DFT results

DFT-PBEsol run on rhombohedral Rb5CuBi2 (R-3m) (remark: doubtful: the gap is so narrow that the bands may be inverted) finished: hole mass (harmonic mean over directions) = 1.056 m_e
DFT-r2SCAN run on monoclinic Cd3MgS4 (Cm) finished: hole mass (harmonic mean over directions) = 0.459 m_e
DFT-r2SCAN run on monoclinic Cs4CrSe3S (Cm) (remark: doubtful) finished: hole mass (harmonic mean over directions) = 4.186 m_e
DFT-PBEsol run on hexagonal YGaO3 (P6_3cm) (remark: doubtful) finished: hole mass (harmonic mean over directions) = 3.047 m_e
SCAN+rVV10 run on PdSnS (Pca21) finished: hole mass (harmonic mean over directions) = 0.429 m_e
DFT-PBEsol run on Mg2CdHgSe4 (P3m1) finished: hole mass (harmonic mean over directions) = 0.185 m_e, shear modulus (Hill average) = 14.29 GPa, Young's modulus (Hill average) = 39.08 GPa, elastic constant C11 = 70.34 GPa, elastic constant C12 = 42.88 GPa
r2SCAN+D3(BJ)-ATM run on K2PtSb2 (Cmcm) (remark: doubtful) finished: hole mass (harmonic mean over directions) = 1.069 m_e
DFT-PBEsol run on Cs2NbSeCl5 (I4mm) finished: hole mass (harmonic mean over directions) = 1.405 m_e, shear modulus (Hill average) = 5.83 GPa, Young's modulus (Hill average) = 14.95 GPa, elastic constant C11 = 21.81 GPa, elastic constant C12 = 5.79 GPa
DFT-PBEsol run on Al2Ga4AsP5 (P1) finished: hole mass (harmonic mean over directions) = 0.294 m_e, median energy of the optical transitions = 4.305 eV, energy of mixing from Ga6AsP5 and Al6AsP5 in the R3 structure = 2.282 meV/atom
rev-vdW-DF2 run on monoclinic GeBiSbTe4 (C2/m) finished: hole mass (harmonic mean over directions) = 0.062 m_e
N12 run on orthorhombic Cu2SiSe3 (Cmc2_1) finished: hole mass (harmonic mean over directions) = 0.694 m_e
SOGGA11 run on rhombohedral Lu6TeO12 (R-3) finished: hole mass (harmonic mean over directions) = 2.475 m_e
DFT (LDA) run on rhombohedral CaPS3 (R-3) (remark: doubtful) finished: hole mass (harmonic mean over directions) = 1.507 m_e
DFT-r2SCAN run on trigonal SrCu2Se2 (P-3m1) finished: hole mass (harmonic mean over directions) = 0.295 m_e
DFT-r2SCAN run on monoclinic LaTl5S4 (C2/m) finished: hole mass (harmonic mean over directions) = 0.481 m_e
DFT-r2SCAN run on triclinic Zn12SiGe5O24 (P1) (remark: doubtful) finished: hole mass (harmonic mean over directions) = 3.271 m_e